{"formula": "HgZnSSe", "sg": "R3m", "case": "-3% biaxial strain in the (0001) plane", "xc": "Stillinger-Weber (force field)", "strain energy [meV atom⁻¹]": 13.72, "mean in-plane normal stress in the tension-positive convention [GPa]": -2.978}
{"formula": "NbWRuNi5", "sg": "Pmm2", "case": "-1% biaxial strain parallel to (001)", "xc": "PET-OMat-S (machine-learned potential)", "strain energy [meV atom⁻¹]": 2.181, "mean in-plane normal stress in the tension-positive convention [GPa]": -2.797}